First-principles data

ferroelectric orthorhombic HfO₂, defect pair of an Al substitutional on Hf and an Al substitutional on Hf, charge -1, spin 1/2, about C1 symmetry, nucleus: Hf with 7 O at 2.05 to 2.33 Å, 3.48 Å from the atom with the most spin; HSE06 (remark: this charge is never the stable one; the electron may be partly the host's own; the isotropic part lacks core polarization); A_iso(¹⁷⁷Hf): -5.19 MHz; axial part (A∥ − A_iso)/2 of the ¹⁷⁷Hf hyperfine tensor: 0.26 MHz
ordered Hf₀.₅Zr₀.₅O₂ [Pc], defect pair of an Y substitutional on Zr and a La substitutional on Hf, polar orthorhombic phase, Hf and Zr in alternate (001) planes, charge -1, spin 1/2, about C1 symmetry, nucleus: Hf with 7 O at 2.07 to 2.20 Å, 2.13 Å from the atom with the most spin; r²SCAN on HSE06 geometries (remark: this charge is never the stable one; the defect's images may have set the spin's place; the isotropic part lacks core polarization); A_iso(¹⁷⁷Hf): -16.0 MHz; axial part (A∥ − A_iso)/2 of the ¹⁷⁷Hf hyperfine tensor: -0.45 MHz